amorphous In-Ga-Zn oxide (In:Ga:Zn = 5:1:6), O atom (bonded to 2 In and 1 Zn; 2.64 Å from the defect) at an O vacancy (charge 0; the missing O was bonded to 2 In and 2 Zn; nearest metals In at 1.6 Å, Zn at 1.8 Å, Zn at 2.1 Å, In at 2.3 Å and Ga at 3.7 Å) by r2SCAN (remark: not checked against measurements; a learned potential made the glass; with the core hole its sign may differ) => initial-state O 1s binding-energy shift (relative to its element's mean in the defect-free film) -0.16 eV, initial-state O 1s binding-energy shift (relative to the same atom without the defect) 0.21 eV
zirconium disilicide (ZrSi₂) [No. 63], 0.2 at.% excess Si by RPBE + dilute-defect thermodynamics (remark: the same calculation in r2SCAN missed its lab check on diffusion in compounds; a lower path may exist) => effective activation energy at 300 °C of diffusion by the Zr vacancy, formation plus migration (along c) 4.92 eV, effective activation energy at 300 °C of diffusion by the divacancy, formation plus migration (along c) 3.82 eV, effective activation energy at 300 °C of diffusion by the Zr interstitial, formation plus migration (along c) 7.35 eV
the reaction AlH(acac)* → AlH* + acac* on Ru(0001), acac: acetylacetonate by r2SCAN+rVV10//rev-vdW-DF2 (remark: this method puts whole depositions too far uphill) => reaction energy (each species adsorbed separately) 0.94 eV
amorphous SiO2 with 4.1 OH per nm², reaction [C4H7O2]* + HfCp(NMe2)3 → NMe2* + [C4H7O2]Hf(C5H5)(NMe2)2 (HfCp(NMe2)3 = (cyclopentadienyl)tris(dimethylamido)hafnium) at a full inhibitor layer of butanoic acid (bound by nPrCOOH + OH* → C4H7O2* + H2O; 3.4 per nm²), less one molecule per cell,, 1.45 nm² cell by r2SCAN+rVV10 (remark: an unconfirmed saddle; one patch of a glass that a learned potential made; the slab has a lower form) => reacting Hf-O distance at the transition state 3.44 Å, reacting N-Si distance at the transition state 2.59 Å, reacting Hf-N distance at the transition state 2.19 Å, reacting O-Si distance at the transition state 1.70 Å
cubic aluminum phosphide, Ta_{Al} center by HSE06 => emission width at 300 K (hole capture at charge 0) 0.25 eV
O₂ on clean amorphous InGaZnO₄, coverage 0.86 per nm², intact by r2SCAN+rVV10 (remark: one small patch, and a learned potential made the glass) => deformation energy of the surface 0.01 eV, deformation energy of the adsorbate 0.00 eV, interaction energy of the deformed adsorbate and surface -0.31 eV, nonlocal dispersion term of the adsorption energy -0.11 eV, zero-point energy change on adsorption 0.02 eV, highest harmonic wavenumber of the adsorbate 1589 cm-1
fluorinated β-Ga₂O₃(010) with 11.6 F/nm², reaction Ga(OH)* + 2 F* → Ga vacancy + GaF2(OH)(g) at a top Ga atom (originally bonded to 3 F and 2 O), 1.37 nm² cell by ωB97M-V//r2SCAN+rVV10 (remark: not checked against measurements; the surface is metastable, as it has a lower form) => desorption energy of the etch product 5.17 eV
LiCo₆Ge₆ [No. 191], r2SCAN structure by r2SCAN => product ρλ of resistivity and mean free path (constant mean free path, along a) 40.6 ×10⁻¹⁶ Ω m², product ρλ of resistivity and mean free path (constant mean free path, along c) 6.80 ×10⁻¹⁶ Ω m², product ρλ of resistivity and mean free path (constant mean free path, from the conductivity's mean over directions) 15.3 ×10⁻¹⁶ Ω m²
HF-dosed hydroxylated m-ZrO₂(-111), 4.5 bridging OH/nm² before dosing and 6.0 HF/nm² adsorbed, 1.33 nm² cell by r2SCAN+rVV10 (remark: a rebuilt layer, which a real surface needn't reach; from a provisional projection) => mean F-Zr ICOHP (added F bonded to 1 Zr) -4.44 eV, mean F-Zr bond order ICOBI (added F bonded to 1 Zr) 0.51
Si-N bond scission by aqueous H₃PO₄ in Si(NH₂)₂F-NHSiH₃ (a model cluster for Si3N4), no further explicit waters, etchant at 1 mol/L, associative path by ωB97M-V/C-PCM//B3LYP-D4 (remark: this method missed its lab check; probably overstates the barrier, as another protonated group would leave first; ωB97M-V's Si-N barriers are far below those from measured etch rates) => Gibbs energy barrier at 25 °C (largest rise from the reactants or any minimum reached first, even off the path) 46.8 kJ/mol, log10 of the Eyring rate per bond in s⁻¹ (25 °C, 1 mol/L of etchant) 4.6
gaseous PtF6, name: platinum hexafluoride by ωB97M-V//ωB97X-D3(BJ) (remark: not checked against measurements; far from the other functionals) => adiabatic ionization energy 13.92 eV, vertical electron affinity 6.90 eV, adiabatic electron affinity 7.08 eV, anion vertical detachment energy 7.36 eV
zinc telluride (ZnTe) [No. 216], Ruᵢ center by DD-RSH-CAM (remark: a lower state may be missing; spin-orbit coupling matters here, and is left out; less sure for a partly filled d or f shell; this method missed its lab check) => transition level above valence band (+1/0) 1.12 eV, transition level below conduction band (+1/0) 1.69 eV
3R-molybdenum disulfide, Si_{S} center, on the 3a site with 3 Mo neighbours at a mean 2.40 Å, in the growth that favours it most, with chemical potentials relative to the elements of -0.59 eV for Si and -1.33 eV for S by r2SCAN+rVV10 with HSE06 band edges (remark: a lower state may be missing; not checked against measurements) => formation energy with Fermi level at valence band top (charge -1) 3.06 eV, formation energy with Fermi level at valence band top (charge -2) 4.17 eV, formation energy with Fermi level in mid gap 2.35 eV
O + F system (two neutral atoms in free space), lowest electronic state found, relative to the separate atoms by scalar-relativistic CCSD(T) (remark: not checked against measurements) => interaction energy (0.3 Å apart) 771.1 eV, interaction energy (0.35 Å apart) 535.0 eV, interaction energy (0.4 Å apart) 374.5 eV, interaction energy (0.45 Å apart) 264.9 eV, interaction energy (0.5 Å apart) 188.0 eV, interaction energy (0.6 Å apart) 95.31 eV
Mo(110) surface by r2SCAN+rVV10 => work function 4.8 eV
reaction AlH2(Me-amd)* → AlH(Me-amd)* + H* on Rh(111), Me-amd: N,N'-dimethylacetamidinate by harmonic transition-state theory on r2SCAN+rVV10//rev-vdW-DF2 (remark: the same calculation in rev-vdW-DF2 missed its lab check on barriers; a bond is so stretched that an adsorbate may be little more than its pieces; the path may not begin at the reactant's pose; no saddle was found on the path; the slab's lower magnetic state isn't used) => log10 of the forward rate constant in s⁻¹ (200 °C) 13.0, log10 of the forward rate constant in s⁻¹ (300 °C) 13.1, log10 of the forward rate constant in s⁻¹ (400 °C) 13.1
bare α-Al2O3(0001), C atom (in C6H18N3Zr; bonded to 3 H and N; C-N 1.45 Å) of reacted ZrCp(NMe2)3 (split into C6H18N3Zr (on Al and O) and C5H5 (on Al)), coverage 0.73 per nm² by PBEsol ΔSCF on r2SCAN+rVV10 geometries (remark: not checked against measurements; other products may be lower) => core-level C 1s binding-energy shift (relative to C bonded to 3 H and N in gaseous ZrCp(NMe2)3) -0.75 eV
gaseous CH2ICHO, 10 Pa in 100 Pa of N2 by unimolecular rate theory on ωB97M-V//PBE0-D3(BJ) (remark: this method missed its lab check on main-group rates; faster routes may be missing) => log10 of an upper bound on the total one-step unimolecular decomposition rate in s⁻¹ (100 °C) -11.4, log10 of an upper bound on the total one-step unimolecular decomposition rate in s⁻¹ (200 °C) -6.2, log10 of an upper bound on the total one-step unimolecular decomposition rate in s⁻¹ (300 °C) -2.9, log10 of an upper bound on the total one-step unimolecular decomposition rate in s⁻¹ (400 °C) -0.7, temperature at which an upper bound on the total one-step unimolecular decomposition rate reaches 0.01 s⁻¹ 335 °C
amorphous InGaZnO_x (In/Ga/Zn molar ratio 1/1/4), O atom (bonded to 1 Ga and 2 Zn at 1.82 to 1.89 Å), defect-free, quenched sample 4 by LAK on r2SCAN geometries (remark: such values missed their lab check; a learned potential made the glass) => quadrupole coupling C_Q of ¹⁷O 3.99 MHz
amorphous InGaZnO_x (In/Ga/Zn molar ratio 1/2/1), O atom (bonded to 1 Ga and 3 Zn; 2.84 Å from the defect) at an O vacancy holding one H (charge -1; as H on metal; the missing O was bonded to 1 In, 1 Ga and 1 Zn; nearest metals In at 2.0 Å, Zn at 2.1 Å, Ga at 2.6 Å, Ga at 3.2 Å and Zn at 3.5 Å) by r2SCAN (remark: not checked against measurements; a learned potential made the glass; metals trap two of the electrons, and in HSE06 such forms are almost never as stable as charge +1; includes a lasting rearrangement of the glass; without the cell's charged background, about 0.2 eV higher per unit of positive charge; with the core hole its sign may differ) => initial-state O 1s binding-energy shift (relative to its element's mean in the defect-free film) 0.59 eV, initial-state O 1s binding-energy shift (relative to the same atom without the defect) 0.13 eV
gaseous AlCl2(dmae)⁻, doublet, anion of: dichloro(2-dimethylaminoethoxo)aluminium by ωB97X-D3(BJ) (remark: the ion is at best metastable) => largest Cl-Al-N angle 170 degrees, smallest Cl-Al-O angle 100 degrees, largest Cl-Al-O angle 108 degrees, N-Al-O angle 77 degrees
magnesium-doped tetragonal Hf₀.₅Zr₀.₅O₂ (space group P42/nmc) with Mg on 3.12% of its cation sites and compensating vacancies on 1.56% of its O sites, clamped to the polar phase's (111) plane at -2% biaxial strain, in its own lowest orientation, one quasi-random Zr16Hf15MgO63 cell by r2SCAN (remark: the same calculation in r2SCAN+rVV10 missed its lab check; the tetragonal cell is distorted, and is tetragonal only on average) => mean static permittivity (at fixed strain) 32.8, static permittivity normal to the film (at fixed strain, with its fourfold axis at about 55° to the film's normal) 32.5, lowest principal static permittivity (at fixed strain) 18.1, middle principal static permittivity (at fixed strain) 36.8, highest principal static permittivity (at fixed strain) 43.3
gaseous Mo(NtBu)F⁺, triplet, cation of: (tert-butylimido)fluoromolybdenum by B2GP-PLYP-D3(BJ)//ωB97X-D3(BJ) (remark: the singlet is spin-contaminated, so the true gap is probably about twice this; spin-contaminated) => electronic energy of the singlet relative to the triplet 0.08 eV
Cr + Rb system (two neutral atoms in free space), lowest electronic state found, spin-unrestricted by scalar-relativistic r2SCAN => expectation value of S² (2 Å apart) 8.89, expectation value of S² (2.2 Å apart) 8.92, expectation value of S² (2.4 Å apart) 8.93, expectation value of S² (2.6 Å apart) 8.93, expectation value of S² (2.8 Å apart) 8.95
B4 zinc oxide, Ag_{Zn} center, charge +1, spin 1, about Cs symmetry, nucleus: Zn with 4 O at 1.95 to 1.99 Å, 3.17 Å from the atom with the most spin, mean of 2 alike by r2SCAN on HSE06 geometries (remark: the isotropic part lacks core polarization) => isotropic ⁶⁷Zn hyperfine coupling a -4.82 MHz, axial ⁶⁷Zn hyperfine coupling b (A∥ = a + 2b) -0.79 MHz
tBuOH adsorbed on Si0.5Ge0.5(100)-(2×1), with one H on each dimer atom, coverage 0.82 per nm², reacted: split into C4H9O (on Si) and H (on Ge), 1 O-H bond opened by HSE06-D3//r2SCAN+rVV10 (remark: not checked against measurements; one random arrangement of the alloy; other products may be lower) => reactive adsorption energy from the gas (negative if exothermic) -0.90 eV
H-covered 4H-SiC(0001) with bilayer steps, reaction SiHCl(g) + H* → SiH2Cl* (insertion in a surface bond) at a surface C atom at a step's edge, 2.62 nm² cell by r2SCAN+rVV10 (remark: not checked against measurements) => adsorption energy before reaction (negative if bound) -0.70 eV, reaction energy (from the separated reactants to the product) -2.00 eV
gas-phase dissociative electron attachment e⁻ + HfCl3(Me-amd) → HfCl3 + Me-amd⁻, Me-amd: N,N'-dimethylacetamidinato by PBE0-D3(BJ)//ωB97X-D3(BJ) (remark: not checked against measurements) => thermochemical threshold energy at 0 K 3.48 eV
amorphous HfO2 with 6.7 OH per nm², tetrakis(dimethylamido)hafnium adsorbed on a full inhibitor layer of pyrrole (bound by pyrrole + OH* → C4H4N* + H2O; 3.3 per nm²), less one molecule per cell,, 1.19 nm² cell by transition-state theory on r2SCAN+rVV10 (remark: not checked against measurements; one patch of a glass that a learned potential made; with estimated vibrations) => Arrhenius activation energy of molecular desorption (250 °C) 1.08 eV, log10 of the prefactor of molecular desorption in s⁻¹ (250 °C) 19.1, log10 of the rate constant of molecular desorption in s⁻¹ (150 °C) 6.1, log10 of the rate constant of molecular desorption in s⁻¹ (250 °C) 8.6, log10 of the rate constant of molecular desorption in s⁻¹ (350 °C) 10.3
diamond cubic silicon [No. 227], (Ga_{Si} + Ga_{Si}) complex, in its lowest form at each charge by DD-r2SCAN (remark: the pair may not be bound) => transition level above valence band (-1/-2) 0.87 eV, pressure coefficient of the transition level's height above the valence band (-1/-2) -5 meV/GPa, pressure coefficient of the transition level's depth below the conduction band (-1/-2) -12 meV/GPa
gaseous WSCl⁻, triplet, anion of: chlorosulfidotungsten by ωB97M-V//ωB97X-D3(BJ) (remark: the singlet is spin-contaminated, so the true gap is probably about twice this; a ground state's spin is unsure) => electronic energy of the singlet relative to the triplet 0.37 eV
the gas-phase dissociative electron attachment e⁻ + GeMe(CF3) → Ge(CF3)⁻ + CH3 by r2SCAN-D4//ωB97X-D3(BJ) (remark: not checked against measurements) => thermochemical threshold energy at 0 K 0.73 eV